Simulation summary

compound  system  method  remark  C-N bond distance [Å]  r(C-C) [Å]  height relative to the topmost heavy atom of the surface before adsorption [Å]
bare C54-phase TiSi₂(001)  C atom (bonded to N and 3 C) of intact adsorbed Ta(NtBu)(NEt2)3, coverage 0.64 per nm²  r2SCAN+rVV10  the thin slab distorts; the surface is metastable, as it has a lower form; partly dissociated, with a bond stretched by over 18%; at best metastable, as a reacted form is lower; a bond of the surface opens  1.44  1.54  3.7